Simulation summary

hexagonal GdHAt$_{2}$ in No. 194 / r²SCAN+rVV10 / formation energy -1.18 eV per atom
tetragonal ordered BaAu$_{2}$In$_{0.5}$Al$_{1.5}$ in No. 115 / r2SCAN meta-GGA / formation energy -0.64 eV per atom
cubic ordered Cd$_{0.75}$Zn$_{0.25}$Te in No. 215 / r²SCAN+rVV10 / formation energy -0.51 eV per atom
orthorhombic InGeBr$_{3}$ in No. 63 / r²SCAN+rVV10 / formation energy -0.63 eV per atom
YPtZn in Pnma / r2SCAN meta-GGA / formation energy -1.04 eV per atom
monoclinic C$_{6}$O$_{10}$N$_{10}$F$_{2}$ in No. 14 / r²SCAN+rVV10 / formation energy -0.03 eV per atom
C6H20N3O8P in P21 / r²SCAN+rVV10 / formation energy -0.74 eV per atom
monoclinic CsLiPuCl$_{4}$ in No. 11 / r²SCAN+rVV10 / formation energy -2.25 eV per atom
tetragonal CaZnSi$_{2}$N$_{4}$ in No. 82 / r2SCAN meta-GGA / formation energy -1.12 eV per atom
triclinic ZnSc$_{2}$VO$_{6}$ in No. 1 / r²SCAN+U / formation energy -3.02 eV per atom
monoclinic In$_{3}$Se$_{4}$ in No. 12 / r²SCAN+rVV10 / formation energy -0.62 eV per atom
monoclinic Dy$_{5}$Mn$_{2}$O$_{12}$ in No. 12 / r²SCAN+U / formation energy -3.27 eV per atom